Computed values

Ti8ON7 [#225] by r2SCAN+rVV10 → work of adhesion to Cu(111) by r2SCAN+rVV10 2.02 J/m², wetting ratio with Cu(111) by r2SCAN+rVV10 0.54